Calculated properties

compound	case	method	remark	C_Q(¹⁷O) [MHz]
amorphous InGaZnO4 of low density (4.75 g/cm³)	O atom (bonded to 2 In, 1 Ga and 1 Zn; 2.91 Å from the defect) at an O vacancy (charge 0; the missing O was bonded to 3 In and 1 Ga; nearest metals In at 1.6 Å, In at 2.2 Å, In at 2.5 Å, Ga at 2.6 Å and Zn at 3.4 Å)	LAK on r2SCAN geometries	such values missed their lab check; a learned potential made the glass	0.93